DFT results

At the DFT-PBE level, Na₄MgInPb₂ (P6̄m2, no. 187) (remark: doubtful: the cell and its end members may not have kept one structure) shows a mixing enthalpy with respect to P63/mmc Na₂MgPb and P63/mmc Na₂InPb of 3.426 meV/atom.